Calculated properties

monoclinic HfO2(-111) hydroxylated to 2.3 bridged and 2.3 terminal OH groups/nm², surface Hf atom (bonded to 6 O, and to N of the adsorbate; 1.5 Å below the adsorbate-free surface's top heavy atom) beside the adsorbed product of the step O-H* + Ta(NMe2)5 → O-Ta(NMe2)4* + HNMe2, surface coverage 0.76 nm⁻²
functional: PBEsol ΔSCF on r²SCAN+rVV10 geometries
remark: its lab check passed, but had no case like this; the product may have lower forms; less sure for a transition metal in a compound
Hf 4f7/2 core-level shift with respect to the substrate line: -0.01 eV

hexagonal hafnium diboride (HfB2) (space group P6/mmm, no. 191), vacancy-assisted silver migration, substitutional on the Hf site, paired with V_Hf
functional: optB86b-vdW on r²SCAN geometries
remark: not checked against measurements; activation energies built on it missed their lab check
in-plane migration barrier, (001) plane: 5.01 eV
upper bound on the barrier to 3D long-range migration, E_m: 8.94 eV
energy of the highest solute–vacancy exchange transition state above the lowest-energy solute–vacancy pair: 0.64 eV